Computed values

r²SCAN run on NaNiSbO4 (space group P2/c) finished: average volume per atom = 13 Å^3/atom
r2SCAN+rVV10 run on Fm-3m TaC(100) on Fm-3m HfC(100) finished: work of separation per unit area = 4.51 J/m2, shortest interatomic distance across the interface = 2.22 Å, work function difference (TaC minus HfC) = -0.415 eV
r2SCAN+rVV10 run on Bi3Se4(0001)/IrGe(011) interface finished: work of separation per unit area = 1.28 J/m2, shortest interatomic distance across the interface = 2.42 Å, work function difference (Bi3Se4 minus IrGe) = -0.00527 eV
r2SCAN+rVV10 run on Im-3m Na(110) on P63/mmc Pm(0001) finished: work of separation per unit area = 0.985 J/m2, shortest interatomic distance across the interface = 3.49 Å, work function difference (Na minus Pm) = -0.470 eV
r2SCAN+rVV10 with HSE06 band edges run on Pm-3m PrHg(100) on P41212 MgAs4(100), fit 3 (remark: this method failed a lab check: a barrier's change between two metals on one substrate; 4f levels left out) finished: barrier height ΦBn = 0.652 eV, barrier height ΦBp = 0.751 eV
r2SCAN+rVV10 run on tantalum diboride (10-11)/NdRhO3(100) interface (remark: this method failed a lab check: work of separation) finished: work of separation per unit area = 2.87 J/m2
r2SCAN+rVV10 run on magnesium(0001)/barium hexafluorotitanate (11-20) interface (remark: this method failed a lab check: work of separation) finished: work of separation per unit area = 0.502 J/m2
r2SCAN+rVV10 with HSE06 band edges run on HgCdTe2(100) [zincblende (110)] contacted by Nb3Te4(10-10) (remark: this method failed a lab check: a barrier's change between two metals on one substrate) finished: barrier height ΦBn = 0.271 eV, barrier height ΦBp = 0.161 eV
r2SCAN+rVV10 run on CoSn(10-10)/cubic tantalum nitride (100) interface finished: work of separation per unit area = 2.19 J/m2, shortest interatomic distance across the interface = 1.87 Å, work function difference (CoSn minus TaN) = 1.23 eV
r2SCAN+rVV10 run on molybdenum(110)/barium bismuthate (111) interface (remark: this method failed a lab check: work of separation) finished: work of separation per unit area = 3.47 J/m2
a dielectric-dependent hybrid + spin-orbit coupling run on KNb0.5Sb0.5O3/Ba0.5Sr0.5Zr0.25Sn0.75O3 on KNbO3(001) finished: valence band offset (KNb0.5Sb0.5O3 relative to Ba0.5Sr0.5Zr0.25Sn0.75O3) = 0.0811 eV, computed energy gap of KNb0.5Sb0.5O3 = 4.42 eV, computed energy gap of Ba0.5Sr0.5Zr0.25Sn0.75O3 = 5.29 eV
r2SCAN+rVV10 with HSE06 band edges run on molybdenum trioxide (100)/lanthanum copper oxyselenide (100) heterostructure finished: valence band offset (MoO3 relative to LaCuOSe) = -2.58 eV, conduction band offset (MoO3 relative to LaCuOSe) = -2.00 eV
r2SCAN+rVV10 run on BST50(100) [perovskite (110)]/cesium chloride (110) interface finished: work of separation per unit area = 0.755 J/m2, shortest interatomic distance across the interface = 2.86 Å, interfacial dipole shift = 1.43 eV
r2SCAN+rVV10 with HSE06 band edges run on boron arsenate (100) contacted by titanium disilicide (010) (Cmcm), lattice match 2 (remark: this method failed a lab check: a barrier's change between two metals on one substrate) finished: barrier height ΦBn = 2.21 eV, barrier height ΦBp = 4.54 eV
r2SCAN+rVV10 with HSE06 band edges run on trigonal germanium dioxide (10-10) contacted by nickel diantimonide (010) (remark: this method failed a lab check: a barrier's change between two metals on one substrate) finished: barrier height ΦBn = 1.73 eV, barrier height ΦBp = 3.70 eV
r2SCAN+rVV10 with HSE06 band edges run on lutetium pyrosilicate (010)/RbHoSe2(0001) heterostructure (remark: 4f levels left out) finished: valence band offset (Lu2Si2O7 relative to RbHoSe2) = -2.41 eV, conduction band offset (Lu2Si2O7 relative to RbHoSe2) = 1.75 eV
QSGW run on PbAl2O4 (space group #40) finished: minimum direct band gap (QSGW) = 7.54 eV
r2SCAN+rVV10 run on potassium fluoride (100)/barium selenide (100) interface finished: work of separation per unit area = 0.325 J/m2, shortest interatomic distance across the interface = 2.81 Å, interfacial dipole shift = -1.33 eV
r2SCAN+rVV10 run on silver cobalt oxide (0001)/osmium diantimonide (010) interface finished: work of separation per unit area = 1.68 J/m2, shortest interatomic distance across the interface = 2.65 Å, interfacial dipole shift = -0.294 eV
r2SCAN+rVV10 run on rock-salt niobium nitride (100)/scandium tantalate (010) interface finished: shortest interatomic distance across the interface = 2.16 Å, interfacial dipole shift = 0.0655 eV
r2SCAN+rVV10 with HSE06 band edges run on R-3m Y2C(0001) on Fm-3m PbF2(111) (remark: this method failed a lab check: a barrier's change between two metals on one substrate) finished: barrier height ΦBn = 1.27 eV, barrier height ΦBp = 4.16 eV
r2SCAN+rVV10 run on Cu2TeCl (space group #122), (103)-oriented surface (remark: perhaps lowered by a distortion) finished: surface energy per unit area = 0.2 J/m2
r2SCAN+rVV10 run on I4/mmm Gd2BiO2(001) on Pm-3m SrTiO3(100) (remark: this method failed a lab check: work of separation) finished: work of separation per unit area = 3.12 J/m2
HSE06 + spin-orbit coupling run on In0.1875Al0.0625Ga0.75N/InxGa1−xN (x = 0.0625) heterojunction, coherently strained to (10−10)-oriented GaN (remark: this method failed a lab check: barrier for holes) finished: valence band offset (In0.1875Al0.0625Ga0.75N relative to In0.0625Ga0.9375N) = 0.0586 eV